Simulation summary

| formula | space group | system | functional | remark | result |
|---|---|---|---|---|---|
| Na4ZnBi2 | #166 | - | DFT (r2SCAN) | - | theoretical energy band gap 0.5 eV |
| MnAu9Ni2 | #123 | - | PBEsol+DMFT | - | largest long-lived d-shell local moment in the paramagnetic state 3.837 μB; instantaneous d-shell moment (maximum over sites) 3.909 μB |
| Zr2SiC | #194 | lattice parameters set to Zr2GaC values | MS-PBEl | - | DOS near EF (about ±0.2 eV) 0.342 states/eV per atom |
| W3Ti2Si2C7 | R3m | -2% uniaxial strain along [0001] | DFT (r2SCAN) | - | DOS near EF (about ±0.4 eV) 0.363 states/eV per atom; energy difference ΔE with respect to the unstrained lattice 3.984 meV per atom; uniaxial stress (tension positive) -5.337 GPa |
| Fe3CoMnNi | #99 | - | PET-OMat-S (machine-learned potential) | - | second-order elastic constant C44 109.9 GPa; Poisson's ratio from the Hill-averaged bulk and shear moduli 0.366 |
| Ba2PtCu | #38 | - | SCAN | doubtful: it includes the strain energy of another functional's geometry | energy difference ΔE with respect to the R3m phase 25.62 meV per atom |
| AgAuCl4 | C2/m | +1.5% uniaxial strain along [001] | PBEsol+D3(BJ) | - | theoretical energy band gap 0.5 eV |
| Mn3Ge | P63/mmc | at 12 GPa | PBEsol+DMFT | - | largest long-lived d-shell local moment in the paramagnetic state 1.278 μB; instantaneous d-shell moment (maximum over sites) 2.281 μB; quasi-particle mass in units of the bare band mass 2.968 |